monoclinic Al1 In4 N3 Sb2 (Cm, monoclinic) by PET-OMat-S (machine-learned potential) (remark: doubtful: it relaxed to a cell whose proportions differ from the given one's by over 8%) -> Hill-averaged shear modulus G$_{H}$ 19.41 GPa, modulus of elasticity (Hill average) 50.51 GPa
hcp copper (P6$_{3}$/mmc, hexagonal) by GFN1-xTB (tight binding) -> Hill-averaged shear modulus G$_{H}$ 18.64 GPa, modulus of elasticity (Hill average) 51.53 GPa, total energy with respect to the I4/mmm structure -15.56 meV atom⁻¹, ν$_{VRH}$ 0.382, polycrystalline longitudinal elastic wave velocity v$_{l}$ 3.600 km s⁻¹, S-wave velocity of the polycrystalline material 1.573 km s⁻¹ [measured: Cu (Fm-3m): Poisson's ratio = 0.343 (annealed), longitudinal speed of sound = 5.01 km/s (approximate), transverse speed of sound = 2300 m/s, or 2.3 km/s (298 K); Cu (fcc, Fm-3m): shear modulus = 44 GPa; Cu (phase not stated): Young's modulus = 116 GPa (172 K, storage modulus, DMA reference material)]
cubic C4 Ta1 Zr3 (Pm$\bar{3}$m, cubic) by r2SCAN (remark: doubtful) -> Hill-averaged shear modulus G$_{H}$ 196.2 GPa
cubic Ni1 Ru1 (Pm$\bar{3}$m, cubic), at 1.5 GPa by SevenNet-0 (machine-learned potential) -> Hill-averaged shear modulus G$_{H}$ 35.56 GPa, modulus of elasticity (Hill average) 102.0 GPa, C11 266.4 GPa, C12 252.3 GPa, C44 87.68 GPa, ν$_{VRH}$ 0.434
tetragonal Ba$_{2}$FeNbO$_{6}$ (barium iron niobate) (P4/mmm, tetragonal) by PET-OMat-S (machine-learned potential) (remark: not the ground state) -> Hill-averaged shear modulus G$_{H}$ 87.53 GPa, modulus of elasticity (Hill average) 217.0 GPa, C11 273.4 GPa, C12 89.09 GPa, C13 86.11 GPa, C33 195.4 GPa
Cu2AlGaSe4 (P-3m1) by SevenNet-0 (machine-learned potential) -> Hill-averaged shear modulus G$_{H}$ 17.59 GPa, modulus of elasticity (Hill average) 48.26 GPa, C11 75.10 GPa, C12 37.05 GPa, C13 46.39 GPa, C33 221.6 GPa
tetragonal K1 Nb2 O6 Sr1 (P4/mmm, tetragonal) by MACE-MPA-0 (machine-learned potential) -> Hill-averaged shear modulus G$_{H}$ 84.70 GPa, modulus of elasticity (Hill average) 216.4 GPa, ν$_{VRH}$ 0.278, polycrystalline longitudinal elastic wave velocity v$_{l}$ 7.393 km s⁻¹, S-wave velocity of the polycrystalline material 4.103 km s⁻¹, Debye temperature from elastic wave velocities 571.7 K
tetragonal Ag1 Li2 N1 (P4/mmm, tetragonal) by PET-OMat-S (machine-learned potential) -> Hill-averaged shear modulus G$_{H}$ 22.63 GPa, modulus of elasticity (Hill average) 58.65 GPa, C11 90.01 GPa, C12 7.61 GPa, C13 18.68 GPa, C33 193.8 GPa
rhombohedral WSe$_{2}$ (tungsten diselenide) (R3m, rhombohedral), on the lattice of WS2 by rVV10 -> Hill-averaged shear modulus G$_{H}$ 65.42 GPa, modulus of elasticity (Hill average) 165.2 GPa, C11 267.6 GPa, C12 67.51 GPa, C13 61.52 GPa [measured: WSe2 (P63/mmc): Young's modulus = 258.6 GPa (monolayer)]
trigonal Sn$_{3}$N$_{4}$ (tin nitride) (P31c, trigonal) by PET-MAD-S 1.6 (machine-learned potential) -> Hill-averaged shear modulus G$_{H}$ 46.56 GPa, modulus of elasticity (Hill average) 123.6 GPa, C11 185.3 GPa, C12 90.22 GPa, C13 83.00 GPa, C33 187.1 GPa [measured: Sn3N4 (γ, spinel, Fd-3m): shear modulus = 64 GPa (nanoindentation)]
B20 cobalt monogermanide (P2$_{1}$3, cubic) by LDA -> Hill-averaged shear modulus G$_{H}$ 88.95 GPa, modulus of elasticity (Hill average) 230.3 GPa, C11 287.1 GPa, C12 136.4 GPa, C44 99.38 GPa
hexagonal Cr1 Mo1 S4 (P$\bar{6}$m2, hexagonal) by PBE+D3(BJ) -> Hill-averaged shear modulus G$_{H}$ 43.39 GPa, modulus of elasticity (Hill average) 104.6 GPa, C11 223.5 GPa, C12 53.42 GPa, C13 10.71 GPa